Relaxed structures from a DFT study of a regular Si-N bond near the interface of nitrided SiO2 on the polar faces of 4H-SiC

They can include metastable forms and reference structures, such as a clean host or a free molecule. Learned potentials proposed many of the starting structures, and made any amorphous part.

A reaction's end (C83FH4N13O62Si122), relaxed in r2SCAN:
285
Lattice="11.0972 0 0 -0.4268 11.089 0 -0.4669 -0.38 26.8402" pbc="T T T"
C 7.97 0.69 0.532
C 2.019 2.058 0.7
C 3.276 7.291 0.726
C 0.196 7.949 0.714
C 10.117 2.931 0.779
C 1.204 5.055 0.848
C 6.34 6.507 0.771
N 4.995 1.366 0.912
N 8.369 8.778 0.884
N 5.398 9.555 0.86
N 2.44 10.238 0.936
N 10.533 10.963 0.884
N 7.086 3.597 0.959
N 4.186 4.276 0.966
N 9.245 5.82 1.005
Si 7.095 9.997 1.244
Si 1.568 0.317 1.341
Si 9.717 1.126 1.289
Si 6.67 1.891 1.339
Si 3.75 2.579 1.35
Si 5.024 7.845 1.284
Si 10.037 9.285 1.3
Si 4.131 10.747 1.35
Si 0.753 3.326 1.407
Si 8.768 4.127 1.418
Si 5.835 4.766 1.431
Si 2.936 5.506 1.418
Si 8.045 7.071 1.406
Si 1.983 8.546 1.352
Si -0.165 6.244 1.469
C 1.572 0.366 3.232
C 9.676 1.12 3.195
C 6.704 1.842 3.228
C 3.708 2.577 3.245
C 4.991 7.76 3.194
C 1.985 8.489 3.237
C 10.118 9.231 3.207
C 7.123 10.016 3.173
C 4.137 10.719 3.237
C 0.739 3.321 3.274
C 8.826 4.074 3.283
C 5.852 4.812 3.293
C 2.877 5.549 3.283
C -0.124 6.273 3.314
C 7.978 7.046 3.275
Si 6.696 8.285 3.849
Si 8.83 10.475 3.833
Si 6.272 0.125 3.863
Si 3.282 0.854 3.874
Si 0.293 1.59 3.863
Si 8.401 2.337 3.871
Si 5.422 3.073 3.885
Si 2.449 3.813 3.895
Si 10.542 4.545 3.907
Si 7.554 5.314 3.907
Si 4.58 6.048 3.891
Si 1.588 6.772 3.898
Si 9.687 7.527 3.896
Si 3.708 8.993 3.855
Si 0.715 9.729 3.865
C 8.832 10.461 5.737
C 6.275 0.118 5.764
C 3.289 0.851 5.768
C 0.297 1.585 5.754
C 8.41 2.329 5.762
C 5.433 3.073 5.772
C 2.448 3.812 5.776
C 10.548 4.547 5.782
C 7.559 5.306 5.784
C 4.582 6.044 5.776
C 1.589 6.77 5.783
C 9.687 7.519 5.778
C 6.694 8.266 5.754
C 3.713 8.985 5.759
C 0.724 9.719 5.759
Si 1.58 0.351 6.376
Si 9.688 1.088 6.372
Si 6.707 1.838 6.396
Si 3.729 2.576 6.388
Si 0.736 3.31 6.38
Si 8.832 4.06 6.38
Si 5.855 4.804 6.398
Si 2.879 5.541 6.39
Si -0.129 6.283 6.385
Si 7.976 7.033 6.396
Si 4.997 7.765 6.397
Si 2.008 8.495 6.398
Si 10.114 9.241 6.391
Si 7.127 9.979 6.39
Si 4.142 10.709 6.393
C 8.828 4.059 8.249
C 1.587 0.34 8.255
C 9.692 1.077 8.251
C 6.71 1.835 8.287
C 3.74 2.573 8.264
C 0.741 3.306 8.257
C 5.857 4.798 8.285
C 2.887 5.535 8.266
C -0.133 6.285 8.257
C 7.978 7.025 8.285
C 5 7.755 8.288
C 2.011 8.49 8.293
C 10.118 9.239 8.283
C 7.129 9.97 8.286
C 4.146 10.702 8.289
Si 10.098 2.81 8.834
Si 1.168 5.064 8.844
Si 7.991 0.602 8.917
Si 5.003 1.337 8.921
Si 2.043 2.05 8.861
Si 7.134 3.565 8.911
Si 4.159 4.294 8.912
Si 9.259 5.778 8.886
Si 6.275 6.522 8.927
Si 3.297 7.256 8.919
Si 0.295 8.003 8.913
Si 8.415 8.747 8.923
Si 5.424 9.47 8.931
Si 2.437 10.216 8.925
Si -0.538 10.958 8.913
C 2.06 2.034 10.721
C 10.094 2.802 10.68
C 1.171 5.071 10.696
C -0.099 -0.127 10.82
C 7.996 0.602 10.816
C 5.003 1.33 10.82
C 7.143 3.562 10.806
C 4.175 4.285 10.814
C 9.252 5.767 10.771
C 6.279 6.518 10.831
C 3.293 7.243 10.82
C 0.289 7.997 10.815
C 8.421 8.748 10.823
C 5.421 9.455 10.837
C 2.438 10.211 10.834
Si 0.743 3.299 11.105
Si 9.719 1.113 11.415
Si 6.707 1.839 11.429
Si 3.719 2.566 11.442
Si 8.872 4.03 11.392
Si 2.873 5.494 11.399
Si -0.146 6.243 11.381
Si 7.995 7.014 11.426
Si 2.005 8.483 11.424
Si 7.127 9.969 11.45
Si 1.6 0.364 11.487
Si 5.885 4.79 11.47
Si 4.989 7.726 11.484
Si 10.128 9.251 11.459
Si 4.149 10.694 11.462
C 0.753 3.278 12.827
C 9.739 1.136 13.311
C 6.694 1.849 13.3
C 8.922 4.007 13.295
C 2.863 5.457 13.3
C -0.16 6.219 13.272
C 8.012 7.021 13.303
C 1.997 8.465 13.309
C 7.119 9.975 13.341
C 3.705 2.582 13.358
C 5.938 4.802 13.407
C 4.973 7.695 13.423
C 10.125 9.278 13.377
C 4.143 10.674 13.364
C 1.606 0.371 13.493
Si 1.559 6.698 13.718
Si 2.221 3.71 13.839
Si -0.357 4.352 13.823
Si 0.371 1.805 13.877
Si 8.424 2.328 13.893
Si 7.732 5.288 13.938
Si 9.697 7.547 13.938
Si 8.816 10.526 13.939
Si 6.264 0.13 13.957
Si 3.346 0.86 14.01
Si 5.44 3.095 13.989
Si 4.559 5.928 14.017
Si 6.714 8.226 13.973
Si 3.687 8.946 13.974
Si 0.739 9.674 14.063
C 0.738 3.29 15.146
F 1.407 6.373 15.264
O 8.407 2.185 15.533
O 8.221 5.338 15.523
H 6.736 8.21 15.456
O 3.651 0.954 15.637
O 3.503 8.93 15.612
O 8.557 10.729 15.571
N 6.312 0.399 15.705
O 4.488 5.628 15.671
N 9.595 7.697 15.666
N 5.392 3.082 15.757
N 0.776 9.276 15.782
Si 7.941 0.759 16.188
H 0.714 3.3 16.234
Si 5.062 1.449 16.319
Si 9.235 6.21 16.456
Si 2.234 8.697 16.612
Si 5.04 4.478 16.728
Si -0.59 8.737 16.713
O -0.422 5.49 16.813
H 3.065 6.531 16.851
N 2.313 7.079 17.247
O 6.171 5.214 17.644
Si 0.793 6.337 17.599
O 7.95 0.938 17.761
O 8.424 6.579 17.776
O 9.79 9.751 17.775
O 4.898 1.523 17.939
O 3.961 3.943 17.858
O -0.006 7.735 17.856
O 2.288 9.578 17.957
Si 7.013 6.316 18.49
O 6.222 7.728 18.601
O 0.633 0.483 18.799
Si 4.073 2.63 18.831
O 1.014 5.571 19.001
O 2.624 2.051 19.24
Si 10.163 10.479 19.178
Si 7.761 0.462 19.286
O 6.227 10.354 19.333
Si 2.528 9.112 19.497
Si 5.675 8.844 19.642
O 4.077 8.721 19.673
O 9.217 -0.023 19.751
Si 1.84 0.792 19.846
O 7.474 5.798 19.947
O 1.547 7.939 20.101
O 7.492 1.801 20.152
O 4.805 2.941 20.231
O 2.344 10.58 20.188
Si 0.678 6.535 20.263
O 10.127 6.455 20.355
O -0.345 9.772 20.557
Si 8.824 5.589 20.831
O 9.017 3.959 20.925
O 6.18 8.427 21.118
O 1.127 0.995 21.309
Si 8.016 2.752 21.373
O 1.217 5.799 21.572
Si 5.213 2.713 21.778
Si 0.139 10.643 21.869
O 6.659 3.42 21.988
O 7.513 10.461 22.068
O 5.46 1.154 22.161
O 8.501 6.142 22.298
O 8.746 1.82 22.491
Si 6.543 9.231 22.457
O 4.035 3.229 22.761
O 1.242 9.905 22.809
O 10.432 -0.178 22.851
Si 8.915 0.282 22.979
Si 1.294 5.85 23.158
O 5.246 9.848 23.195
O 7.283 8.226 23.446
Si 5.243 0.282 23.505
Si 7.668 6.672 23.538
O 1.834 4.423 23.648
O 2.35 6.997 23.552
O 6.333 5.768 23.686
O 3.672 0.298 23.788
O -0.131 6.167 23.82
Si 3.204 3.697 24.065
Si 2.026 10.403 24.137
O 8.504 -0.04 24.529
O 6.072 0.877 24.79
O 4.6 7.371 24.827
O 4.182 4.719 24.85
Si 5.277 5.896 24.883
O 8.575 6.607 24.859
Si 3.008 7.615 24.871
O 2.633 9.162 24.958
O 1.486 0.161 25.109
O 2.673 2.534 25.062
Si 10.049 6.072 25.144
O -0.048 2.208 25.192
O 8.258 2.33 25.326
Si 7.549 0.848 25.498
O 9.887 4.479 25.456
Si 1.423 1.679 25.664
Si 9.708 2.908 25.801
O 6.156 5.846 26.229
O 2.474 6.777 26.156
O -0.324 7.147 26.155
H 0.775 4.689 26.597

A reaction's end (C83FH4N13O62Si122), relaxed in HSE06:
285
Lattice="11.0972 0 0 -0.4268 11.089 0 -0.4669 -0.38 26.8402" pbc="T T T"
C 7.994 0.695 0.568
C 2.029 2.06 0.729
C 3.284 7.292 0.713
C 0.201 7.943 0.701
C 10.128 2.935 0.821
C 6.335 6.515 0.769
N 5.005 1.374 0.948
C 1.211 5.058 0.884
N 8.371 8.783 0.912
N 5.404 9.564 0.892
N 10.543 10.967 0.92
N 7.093 3.605 0.993
N 4.192 4.282 0.996
N 9.245 5.821 1.032
N 2.448 10.246 0.964
Si 9.73 1.13 1.332
Si 5.024 7.852 1.306
Si 10.043 9.285 1.317
Si 7.102 10.004 1.278
Si 1.576 0.322 1.376
Si 6.681 1.899 1.369
Si 3.759 2.587 1.383
Si 0.764 3.33 1.443
Si 2.943 5.515 1.444
Si 8.043 7.074 1.423
Si 1.988 8.548 1.354
Si 4.137 10.755 1.384
Si 8.772 4.133 1.452
Si 5.84 4.775 1.455
Si -0.164 6.247 1.487
C 9.681 1.13 3.23
C 4.988 7.771 3.215
C 1.987 8.495 3.246
C 10.121 9.236 3.225
C 7.125 10.026 3.201
C 1.575 0.376 3.263
C 6.707 1.853 3.256
C 3.709 2.589 3.274
C 0.743 3.331 3.306
C 8.827 4.085 3.315
C 5.852 4.826 3.317
C 2.878 5.562 3.309
C -0.125 6.285 3.335
C 7.973 7.054 3.294
C 4.138 10.73 3.266
Si 6.272 0.137 3.889
Si 3.283 0.867 3.902
Si 0.296 1.602 3.895
Si 8.403 2.349 3.9
Si 5.423 3.086 3.908
Si 2.45 3.827 3.923
Si 10.543 4.557 3.933
Si 7.552 5.326 3.933
Si 4.579 6.06 3.917
Si 1.586 6.784 3.92
Si 9.684 7.535 3.916
Si 6.693 8.295 3.873
Si 3.705 9.003 3.876
Si 0.717 9.736 3.884
Si 8.833 10.483 3.857
C 6.27 0.134 5.787
C 3.284 0.87 5.792
C 0.294 1.603 5.782
C 8.405 2.347 5.788
C 5.427 3.091 5.793
C 2.442 3.831 5.803
C 10.542 4.565 5.808
C 7.55 5.321 5.809
C 4.574 6.06 5.8
C 1.581 6.787 5.805
C 9.68 7.533 5.799
C 6.687 8.279 5.777
C 3.704 9 5.78
C 0.72 9.732 5.778
C 8.829 10.475 5.758
Si 1.575 0.366 6.396
Si 9.683 1.105 6.391
Si 6.7 1.857 6.416
Si 3.722 2.598 6.411
Si 0.729 3.331 6.408
Si 8.825 4.081 6.406
Si 5.845 4.82 6.424
Si 2.87 5.56 6.417
Si -0.136 6.301 6.41
Si 7.971 7.046 6.421
Si 4.987 7.78 6.421
Si 2.001 8.509 6.423
Si 10.11 9.254 6.411
Si 7.121 9.994 6.407
Si 4.135 10.725 6.413
C 1.576 0.361 8.272
C 9.68 1.099 8.266
C 6.697 1.86 8.303
C 3.727 2.602 8.287
C 0.728 3.334 8.287
C 8.816 4.087 8.276
C 5.839 4.819 8.311
C 2.871 5.559 8.294
C -0.142 6.306 8.283
C 7.971 7.041 8.312
C 4.984 7.773 8.311
C 1.998 8.507 8.319
C 10.11 9.256 8.301
C 7.117 9.989 8.298
C 4.133 10.723 8.307
Si -0.125 -0.109 8.924
Si 7.975 0.624 8.924
Si 4.989 1.364 8.931
Si 2.029 2.075 8.876
Si 10.081 2.833 8.853
Si 7.12 3.591 8.932
Si 4.136 4.325 8.948
Si 1.156 5.095 8.881
Si 9.259 5.802 8.928
Si 6.263 6.543 8.945
Si 0.283 8.018 8.945
Si 8.403 8.768 8.934
Si 5.411 9.49 8.943
Si 2.422 10.233 8.944
Si 3.279 7.275 8.955
C 2.039 2.065 10.732
C 10.07 2.829 10.696
C 1.156 5.108 10.738
C -0.118 -0.1 10.823
C 7.972 0.627 10.816
C 4.981 1.365 10.823
C 7.124 3.596 10.825
C 9.262 5.798 10.827
C 6.264 6.541 10.842
C 8.404 8.775 10.824
C 5.401 9.476 10.842
C 2.415 10.229 10.848
C 4.138 4.328 10.859
C 3.268 7.266 10.862
C 0.27 8.015 10.85
Si 0.72 3.332 11.112
Si 9.693 1.136 11.412
Si 6.688 1.869 11.428
Si 8.854 4.059 11.422
Si 7.981 7.044 11.43
Si 7.108 9.993 11.443
Si 4.13 10.726 11.446
Si 1.582 0.393 11.482
Si 3.694 2.598 11.454
Si 5.855 4.82 11.485
Si 2.829 5.536 11.489
Si -0.129 6.273 11.482
Si 4.972 7.745 11.496
Si 1.975 8.499 11.472
Si 10.108 9.278 11.46
C 0.715 3.321 12.83
C 9.703 1.157 13.301
C 6.671 1.878 13.295
C 8.889 4.041 13.331
C 7.991 7.056 13.293
C 7.095 9.999 13.327
C 4.128 10.716 13.329
C 3.675 2.612 13.364
C 5.899 4.829 13.415
C 2.798 5.493 13.433
C -0.135 6.247 13.435
C 4.949 7.711 13.429
C 1.957 8.501 13.351
C 10.1 9.311 13.364
C 1.581 0.418 13.458
Si 0.326 1.82 13.84
Si 6.246 0.154 13.928
Si 8.396 2.349 13.901
Si 2.172 3.709 13.864
Si -0.392 4.363 13.872
Si 7.675 5.33 13.923
Si 9.673 7.583 13.942
Si 3.671 8.997 13.916
Si 8.789 10.546 13.924
Si 3.322 0.887 13.988
Si 5.414 3.115 13.987
Si 6.69 8.256 13.964
Si 0.699 9.759 14.044
Si 4.525 5.942 14.062
Si 1.558 6.768 14.064
C 0.65 3.221 15.131
H 6.715 8.253 15.444
O 8.381 2.182 15.538
O 8.03 5.45 15.525
O 3.475 9.028 15.536
O 3.638 0.97 15.61
O 8.547 10.734 15.559
N 6.299 0.392 15.67
O 4.452 5.592 15.725
N 9.525 7.782 15.65
N 5.397 3.075 15.754
N 1.662 6.918 15.828
N 0.71 9.499 15.794
Si 7.919 0.748 16.17
H 0.603 3.163 16.211
Si 5.057 1.435 16.284
H 2.707 5.32 16.309
Si 2.114 8.546 16.273
Si 9.071 6.312 16.419
F 2.091 4.716 16.721
O 10.447 5.446 16.665
Si -0.607 8.78 16.683
Si 5.108 4.458 16.752
Si 0.7 6.241 17.178
O 6.231 5.243 17.613
O 7.915 0.877 17.748
O 0.067 7.684 17.678
O 8.334 6.758 17.759
O 2.558 8.554 17.805
O 9.788 9.685 17.829
O 4.907 1.451 17.899
O 4.14 3.917 17.956
Si 6.962 6.376 18.498
O 1.152 5.743 18.683
O 6.055 7.707 18.669
O 0.348 0.643 18.784
Si 4.07 2.536 18.793
O 2.549 2.027 18.972
Si 10.052 10.491 19.197
Si 7.657 0.406 19.26
O 6.078 10.352 19.327
Si 2.496 8.912 19.362
O 2.156 10.487 19.468
Si 1.752 0.782 19.582
Si 5.585 8.847 19.723
O 9.052 -0.192 19.762
O 7.461 5.813 19.919
O 3.994 8.757 19.93
O 7.446 1.753 20.122
Si 0.673 6.471 20.064
O 1.448 7.919 20.105
O 10.135 6.293 20.166
O 4.671 2.684 20.268
O -0.354 9.851 20.553
O 8.956 3.906 20.85
Si 8.819 5.535 20.759
O 6.232 8.462 21.144
O 1.382 0.932 21.166
Si 7.952 2.72 21.33
O 1.182 5.74 21.419
Si 5.177 2.591 21.788
Si 0.216 10.717 21.823
O 6.583 3.389 21.904
O 7.619 10.427 22.15
O 5.513 1.069 22.227
O 8.557 6.102 22.238
O 8.675 1.842 22.486
Si 6.63 9.21 22.501
O 10.533 0.047 22.784
O 4.032 3.111 22.784
O 1.285 9.962 22.781
Si 8.979 0.335 22.999
Si 1.297 5.796 23.017
O 5.35 9.802 23.282
O 7.372 8.163 23.434
O 1.859 4.372 23.498
Si 7.73 6.606 23.503
O 2.344 6.928 23.483
Si 5.311 0.22 23.583
O 6.385 5.728 23.689
O -0.087 6.106 23.777
O 3.747 0.219 23.888
Si 3.196 3.671 24.035
Si 2.042 10.379 24.156
O 8.618 0.017 24.562
O 4.582 7.339 24.723
O 6.141 0.842 24.843
O 4.186 4.705 24.787
Si 5.285 5.882 24.848
O 8.636 6.531 24.819
Si 2.986 7.543 24.817
O 2.549 9.072 24.932
O 1.518 0.156 25.123
O 2.642 2.56 25.073
Si 10.12 6.046 25.123
O -0.049 2.174 25.232
O 8.277 2.355 25.371
Si 7.616 0.854 25.537
O 9.968 4.469 25.498
Si 1.43 1.669 25.691
Si 9.734 2.909 25.846
O 6.106 5.872 26.231
O 2.529 6.732 26.151
O -0.305 7.139 26.151
H 0.784 4.684 26.636

A reaction's end (C83FH4N13O62Si122), relaxed in HSE06:
285
Lattice="11.0972 0 0 -0.4268 11.089 0 -0.4669 -0.38 26.8402" pbc="T T T"
C 7.973 0.686 0.547
C 2.022 2.057 0.716
C 3.276 7.292 0.736
C 0.19 7.943 0.722
C 10.116 2.927 0.802
C 6.333 6.507 0.779
N 4.996 1.364 0.936
C 1.201 5.053 0.869
N 8.366 8.776 0.907
N 5.396 9.553 0.884
N 10.533 10.959 0.906
N 7.086 3.595 0.981
N 4.186 4.274 0.988
N 9.241 5.817 1.028
N 2.44 10.236 0.957
Si 9.717 1.121 1.308
Si 5.021 7.844 1.306
Si 10.035 9.281 1.318
Si 7.093 9.994 1.264
Si 1.568 0.315 1.358
Si 6.671 1.888 1.356
Si 3.752 2.578 1.37
Si 0.754 3.323 1.425
Si 8.766 4.124 1.438
Si 5.834 4.764 1.449
Si 2.936 5.505 1.435
Si 8.041 7.069 1.423
Si 1.979 8.543 1.367
Si 4.13 10.745 1.372
Si -0.17 6.241 1.487
C 1.571 0.365 3.246
C 9.674 1.117 3.209
C 6.703 1.839 3.242
C 4.988 7.758 3.21
C 1.982 8.486 3.249
C 10.117 9.227 3.22
C 7.121 10.014 3.188
C 3.707 2.575 3.26
C 0.739 3.318 3.289
C 8.824 4.071 3.301
C 5.85 4.811 3.308
C 2.875 5.548 3.298
C -0.127 6.271 3.33
C 7.974 7.044 3.289
C 4.135 10.717 3.254
Si 8.828 10.472 3.844
Si 6.27 0.123 3.876
Si 3.28 0.852 3.887
Si 0.292 1.588 3.875
Si 8.4 2.334 3.883
Si 5.421 3.071 3.895
Si 2.447 3.811 3.906
Si 10.541 4.542 3.918
Si 7.551 5.312 3.919
Si 4.578 6.046 3.904
Si 1.585 6.77 3.91
Si 9.683 7.524 3.907
Si 6.693 8.284 3.862
Si 3.704 8.99 3.868
Si 0.713 9.727 3.876
C 8.829 10.458 5.745
C 6.272 0.116 5.773
C 3.286 0.849 5.776
C 0.295 1.583 5.762
C 8.408 2.326 5.771
C 5.431 3.071 5.779
C 2.446 3.81 5.784
C 10.546 4.544 5.791
C 7.556 5.304 5.792
C 4.58 6.042 5.784
C 1.586 6.768 5.792
C 9.684 7.517 5.786
C 6.691 8.264 5.762
C 3.709 8.983 5.767
C 0.721 9.716 5.766
Si 1.577 0.348 6.38
Si 9.685 1.085 6.376
Si 6.704 1.835 6.402
Si 3.727 2.574 6.392
Si 0.734 3.308 6.385
Si 8.829 4.058 6.384
Si 5.852 4.802 6.403
Si 2.877 5.539 6.395
Si -0.132 6.281 6.389
Si 7.973 7.031 6.401
Si 4.994 7.763 6.403
Si 2.005 8.492 6.404
Si 10.111 9.238 6.396
Si 7.124 9.977 6.396
Si 4.139 10.707 6.398
C 8.824 4.057 8.249
C 1.584 0.337 8.256
C 9.689 1.073 8.252
C 6.707 1.833 8.29
C 3.738 2.571 8.266
C 0.738 3.303 8.26
C 5.854 4.796 8.287
C 2.885 5.532 8.267
C -0.137 6.283 8.258
C 7.974 7.023 8.287
C 4.996 7.753 8.291
C 2.008 8.488 8.295
C 10.115 9.237 8.284
C 7.126 9.968 8.289
C 4.143 10.7 8.292
Si 10.093 2.807 8.83
Si 1.165 5.063 8.841
Si 7.987 0.6 8.916
Si 5 1.335 8.921
Si 2.041 2.046 8.858
Si 7.13 3.562 8.91
Si 4.156 4.292 8.912
Si 9.255 5.776 8.884
Si 6.272 6.52 8.927
Si 3.293 7.253 8.919
Si 0.291 8 8.912
Si 8.411 8.745 8.923
Si 5.42 9.468 8.931
Si 2.433 10.214 8.925
Si -0.542 10.956 8.913
C 2.058 2.029 10.715
C 10.089 2.798 10.672
C 1.168 5.071 10.69
C -0.102 -0.129 10.817
C 7.992 0.6 10.811
C 4.998 1.327 10.816
C 7.14 3.56 10.802
C 4.173 4.283 10.81
C 9.247 5.765 10.765
C 6.274 6.515 10.827
C 3.289 7.24 10.816
C 0.284 7.994 10.81
C 8.416 8.746 10.818
C 5.416 9.452 10.833
C 2.433 10.209 10.83
Si 0.739 3.296 11.086
Si 9.715 1.111 11.407
Si 6.703 1.838 11.42
Si 3.715 2.564 11.434
Si 8.868 4.027 11.384
Si 2.869 5.491 11.392
Si -0.15 6.24 11.372
Si 7.991 7.012 11.418
Si 2 8.48 11.415
Si 7.122 9.967 11.441
Si 1.596 0.362 11.483
Si 5.882 4.788 11.464
Si 4.984 7.723 11.479
Si 10.123 9.249 11.453
Si 4.144 10.691 11.454
C 0.748 3.274 12.806
C 9.736 1.134 13.301
C 6.688 1.848 13.289
C 3.7 2.582 13.346
C 8.92 4.004 13.283
C 2.859 5.452 13.291
C -0.167 6.214 13.26
C 8.008 7.02 13.291
C 1.991 8.46 13.297
C 7.112 9.974 13.328
C 5.937 4.799 13.397
C 4.967 7.69 13.413
C 10.119 9.276 13.367
C 4.137 10.67 13.353
C 1.601 0.369 13.482
Si 1.553 6.693 13.704
Si 2.214 3.706 13.819
Si -0.361 4.348 13.803
Si 6.258 0.13 13.941
Si 0.366 1.804 13.856
Si 8.419 2.324 13.879
Si 7.732 5.286 13.924
Si 9.693 7.543 13.925
Si 8.809 10.525 13.925
Si 3.341 0.86 13.994
Si 5.434 3.093 13.977
Si 4.555 5.922 14.006
Si 6.709 8.225 13.957
Si 3.68 8.941 13.961
Si 0.734 9.67 14.05
C 0.732 3.289 15.117
F 1.396 6.367 15.247
H 6.733 8.213 15.438
O 8.401 2.181 15.516
O 8.226 5.338 15.504
O 3.648 0.957 15.617
O 3.491 8.916 15.595
O 8.544 10.729 15.553
N 6.304 0.402 15.685
N 5.386 3.082 15.742
O 4.485 5.619 15.659
N 9.593 7.694 15.652
N 0.772 9.267 15.765
Si 7.931 0.759 16.167
H 0.706 3.297 16.202
Si 5.056 1.452 16.299
Si 9.23 6.21 16.443
Si 2.223 8.681 16.594
Si 5.04 4.476 16.717
Si -0.591 8.732 16.697
O -0.433 5.486 16.808
H 3.051 6.516 16.84
N 2.299 7.065 17.228
O 6.167 5.217 17.63
Si 0.78 6.332 17.59
O 7.936 0.931 17.74
O 8.406 6.587 17.753
O -0.014 7.73 17.839
O 9.802 9.749 17.759
O 4.891 1.521 17.916
O 3.971 3.939 17.853
O 2.284 9.561 17.937
Si 7.004 6.318 18.479
O 6.205 7.722 18.604
O 0.609 0.497 18.78
Si 4.066 2.619 18.813
O 1.002 5.574 18.996
O 2.61 2.045 19.193
Si 10.154 10.482 19.162
Si 7.747 0.451 19.261
O 6.21 10.349 19.313
Si 2.514 9.109 19.479
Si 5.659 8.845 19.636
O 9.196 -0.048 19.721
O 4.061 8.723 19.67
Si 1.825 0.797 19.815
O 7.475 5.801 19.931
O 7.488 1.786 20.134
O 1.529 7.941 20.083
O 4.776 2.898 20.229
O 2.32 10.58 20.155
Si 0.665 6.539 20.255
O 10.116 6.448 20.353
O -0.348 9.798 20.549
Si 8.816 5.576 20.82
O 9.002 3.946 20.895
O 6.163 8.445 21.113
O 1.131 1.016 21.281
Si 8.002 2.742 21.35
O 1.2 5.822 21.574
Si 5.202 2.695 21.773
Si 0.142 10.673 21.855
O 6.644 3.413 21.953
O 7.53 10.452 22.07
O 5.463 1.147 22.182
O 8.494 6.102 22.296
O 8.723 1.822 22.48
Si 6.553 9.229 22.453
O 10.438 -0.139 22.837
O 4.038 3.218 22.763
O 1.244 9.946 22.801
Si 8.915 0.291 22.976
Si 1.288 5.842 23.157
O 5.273 9.848 23.213
O 7.3 8.208 23.416
Si 5.258 0.276 23.526
Si 7.674 6.657 23.533
O 1.84 4.41 23.613
O 2.34 6.982 23.568
O 6.336 5.766 23.705
O 3.691 0.282 23.818
O -0.125 6.144 23.845
Si 3.203 3.696 24.057
Si 2.023 10.41 24.142
O 8.511 -0.031 24.526
O 6.085 0.871 24.808
O 4.174 4.725 24.839
O 4.588 7.373 24.815
Si 5.267 5.902 24.887
O 8.582 6.604 24.852
Si 2.998 7.612 24.878
O 2.598 9.151 24.953
O 1.493 0.173 25.116
O 2.668 2.547 25.067
O -0.043 2.22 25.218
Si 10.049 6.066 25.162
O 8.269 2.324 25.347
Si 7.561 0.844 25.51
O 9.882 4.48 25.49
Si 1.428 1.687 25.678
Si 9.711 2.908 25.827
O 6.122 5.858 26.246
O 2.49 6.786 26.179
O -0.336 7.14 26.18
H 0.768 4.686 26.619
